AlB$_{2}$N$_{3}$ (space group Cm, no. 8), external pressure of 2.5 GPa | r2SCAN+rVV10 | lowest optical phonon at the zone centre (negative if imaginary) 155.7 cm⁻¹ | mean lattice thermal conductivity at 300 K 187.6 W/(m K) | mean lattice thermal conductivity at 300 K with a single isotope of each element 196.5 W/(m K)